First-principles data

We ran r2SCAN meta-GGA on a neutral missing Pt atom (v_{Pt}) in L10 CoPt (Pt-rich conditions) (remark: ends as Co on Pt's site, 4.6 Å from a vacancy of Co) and found that its change in net magnetisation is -0.6 Bohr magnetons.